## electron-impact cracking of NbO2Br gas to NbO2⁺ + Br + 2e⁻
B2GP-PLYP-D3(BJ)//ωB97X-D3(BJ) results
remark: not checked against measurements
thermochemical threshold energy at 0 K: 11.84 eV

## amorphous In-Ga-Zn oxide (In:Ga:Zn = 1:3:2), O atom (bonded to 2 Ga and 2 Zn; 3.01 Å from the defect) at interstitial H (charge -1; as a hydroxyl; nearest metals Zn at 2.4 Å, In at 2.7 Å, In at 2.8 Å, Ga at 2.8 Å and Ga at 3.0 Å)
LAK on r2SCAN geometries results
remark: such values missed their lab check; a learned potential made the glass; it may ionize in a larger cell; metals trap two of the electrons, and in HSE06 such forms are almost never as stable as charge +1
quadrupole coupling C_Q of ¹⁷O: 2.17 MHz

## gaseous GaBr3, name: gallium tribromide
ωB97X-D3(BJ) results
harmonic wavenumber (mode 1 of 6 in ascending order): 83 cm-1
harmonic wavenumber (mode 2 of 6 in ascending order): 83 cm-1
harmonic wavenumber (mode 3 of 6 in ascending order): 114 cm-1
harmonic wavenumber (mode 4 of 6 in ascending order): 240 cm-1
harmonic wavenumber (mode 5 of 6 in ascending order): 368 cm-1
harmonic wavenumber (mode 6 of 6 in ascending order): 369 cm-1

## Cu [Fm-3m, No. 225], (430)-oriented surface, off-cut from (110), not reconstructed
RPBE on rescaled PBEsol geometries results
remark: not checked against measurements
surface energy: 1.34 J/m²
experiment: Cu (Fm-3m): mean surface energy = 1.67 J/m² (solid-vapour, used for boundary data at 1065 C)